[PBE] monoclinic Au7 Cu3 (C2): distance from copper to the closest atom in its first coordination shell = 2.689 Å, distance from copper to the furthest atom in its first coordination sphere = 3.036 Å
[r²SCAN] monoclinic Br2 Cu1 F1 V1 (P2/m): distance from copper to the closest atom in its first coordination shell = 2.548 Å, distance from copper to the furthest atom in its first coordination sphere = 2.548 Å
[PBEsol] Cu3In5 (Pm): distance from copper to the closest atom in its first coordination shell = 2.521 Å, distance from copper to the furthest atom in its first coordination sphere = 3.330 Å
[PBEsol] hexagonal Au2 Cu1 Sn3 (P63/mcm), (0001) plane strained biaxially by +3% (remark: doubtful): distance from copper to the closest atom in its first coordination shell = 2.654 Å, distance from copper to the furthest atom in its first coordination sphere = 2.726 Å
[PBEsol] monoclinic B8 Cu1 Mn1 (C2/m): distance from copper to the closest atom in its first coordination shell = 2.034 Å, distance from copper to the furthest atom in its first coordination sphere = 2.342 Å
[PBEsol] monoclinic Co2 Cu2 Ni3 (Cm): distance from copper to the closest atom in its first coordination shell = 2.450 Å, distance from copper to the furthest atom in its first coordination sphere = 2.549 Å
[r²SCAN] monoclinic Ag3 Cu1 Ni2 Sn2 (Pm): distance from copper to the closest atom in its first coordination shell = 2.670 Å, distance from copper to the furthest atom in its first coordination sphere = 2.915 Å
[PBE+D3(BJ)] CuAlCl4 (P2/m): distance from copper to the closest atom in its first coordination shell = 2.459 Å, distance from copper to the furthest atom in its first coordination sphere = 2.623 Å